| formula | symmetry | method | result |
|---|---|---|---|
| SrMoO4 | Cmcm | r2SCAN meta-GGA | effective electron mass in the c direction 1.5 m_0; b-axis electron effective mass 1.6 m_0; m_e* along a 2.0 m_0 |
| Ba2LaAlSe5 | Cmc2_1 | r2SCAN+rVV10 | m_e* along a 0.25 m_0; effective electron mass in the c direction 0.61 m_0; b-axis electron effective mass 2.1 m_0 |
| Rb2TiSb2 | Ibam | r2SCAN+rVV10 | effective electron mass in the c direction 1.5 m_0; m_e* along a 4.6 m_0; b-axis electron effective mass 10 m_0 |
| Tl2Rh2NpS6 | C2/m | r2SCAN meta-GGA | effective mass of electrons at an angle of 13° to [10−1] 0.24 m_0; b-axis electron effective mass 1.1 m_0; m_e* at 20° from the (100) plane normal 1.1 m_0 |
| Na2TiPoO6 | R3 | r2SCAN meta-GGA | conduction-band effective mass parallel to the ab plane 0.53 m_0; effective electron mass in the c direction 7.0 m_0 |
| ZrSe2S | P2_1/m | r2SCAN+rVV10 | m_e* (⊥ bc) 0.19 m_0; effective electron mass in the c direction 1.0 m_0; b-axis electron effective mass 2.1 m_0 |
| RbAuBr2Cl2 | C2/c | r2SCAN+rVV10 | m_e* at 20° from a 3.0 m_0; b-axis electron effective mass 10 m_0; m_e* at 20° from the ab-plane normal 10 m_0 |
| stannite Cu2ZnSiTe4 | I-42m | r2SCAN+rVV10 | conduction-band effective mass parallel to the ab plane 0.21 m_0; effective electron mass in the c direction 0.28 m_0 |
| InPu2Br6 | P-31m | r2SCAN+rVV10 | conduction-band effective mass parallel to the ab plane 29 m_0 |
| Lu2NBr3 | C2/m | r2SCAN+rVV10 | b-axis electron effective mass 0.68 m_0; m_e* at 17° from a 1.4 m_0; m_e* at 17° from the ab-plane normal 4.4 m_0 |
| C20H18Br2O4 | P-1 | r2SCAN+rVV10 | effective mass of electrons at an angle of 3° to [1−11] 0.63 m_0; conduction-band effective mass at 16° to the b direction 2.8 m_0; m_e* at 21° from the (100) plane normal 3.6 m_0 |
| Na2HfWO6 | R-3 | r2SCAN meta-GGA | conduction-band effective mass parallel to the ab plane 0.61 m_0; effective electron mass in the c direction 0.57 m_0 |
| RbTlI2 | P4/mmm | r2SCAN+rVV10 | conduction-band effective mass parallel to the ab plane 0.26 m_0; effective electron mass in the c direction 0.27 m_0 |
| Sr3CuNb2O9 | C2/m | r2SCAN meta-GGA | effective mass of electrons at an angle of 26° to [101] 1.9 m_0; b-axis electron effective mass 2.2 m_0; effective mass of electrons at an angle of 6° to [10−1] 27 m_0 |
| CdNiF5 | C2/c | r2SCAN+U | b-axis electron effective mass 1.1 m_0; [101]-direction electron mass 1.4 m_0; effective mass of electrons at an angle of 10° to [10−1] 4.1 m_0 |
| ErCuW2O8 | P-1 | r2SCAN meta-GGA | effective mass of electrons at an angle of 21° to [011] 1.1 m_0; conduction-band effective mass at 15° from the c axis 1.6 m_0; m_e* at 6° from the (100) plane normal 6.2 m_0 |